Simulation summary

[r²SCAN+rVV10] bcc W(110) / one sheet of 2H-MoS2 / bcc W(110) junction, bottom to top, 6:5:6 surface-cell match, max strain 1.2%, close-packed rows of each layer rotated 19° then 19° from the layer below, zigzag rows for the sheet (remark: an idealized interface): interlayer spacing (between the lower W and the 2H-MoS2) = 2.20 Å, shortest W-S distance (between the lower W and the 2H-MoS2) = 2.43 Å, shortest W-Mo distance (between the lower W and the 2H-MoS2) = 3.60 Å
[optB88-vdW//rev-vdW-DF2] Mo(C6H6)2 adsorbed on the Mo (110) facet (remark: the same calculation in rev-vdW-DF2 missed its lab check on binding energies): harmonic free energy of adsorption at 10 Pa (200 °C) = -0.74 eV, harmonic free energy of adsorption at 10 Pa (300 °C) = -0.49 eV, harmonic free energy of adsorption at 10 Pa (400 °C) = -0.24 eV